Simulation summary

At the r2SCAN0 level, Dy2SrO4 (space group Pnma) shows a mean atomic volume of 14.4 Å3/atom.
At the optB86b-vdW level, mitrofanovite Pt3Te4 (space group R-3m) shows a ΔH_f of -0.35 eV per atom.
At the DFT-r2SCAN level, Mo2VTi2 (space group I4/mmm) shows a mean atomic volume of 15.6 Å3/atom.
According to r2SCAN+rVV10, a (010)-oriented surface of Zn2CdO3 (space group Cc) has an ionization energy of 5.72 eV.